Computed values

At the DFT-PBE level, trigonal Cd3Mg3S5Se in P3m1 shows a directionally averaged hole effective mass (harmonic mean) of 0.509 mₑ. According to DFT-PBEsol, trigonal Zn2SSe in P3m1 (biaxially strained by +3% in the (0001) plane) (remark: without LO-TO splitting) has an ω_max(Γ) of 294 cm⁻¹.